First-principles data

Task: estimate the r²SCAN on r²SCAN+rVV10 geometries result for a surface O atom (bonded to 3 Zr, and to Zr of the adsorbate; 0.8 Å below the adsorbate-free surface's top heavy atom) beside intact adsorbed ZrCp(NMe2)3 on hydroxyl-covered monoclinic ZrO2(-111) with a bridging OH density of 4.5 × 10¹⁴ cm⁻² (θ = 0.75 nm⁻²) (remark: partly dissociated, with a bond stretched by over 18%; a bond of the surface opens).
Answer: Bader charge of O (ground state) -1.36 e and Bader charge of O (with the core hole, counting its charge) -0.84 e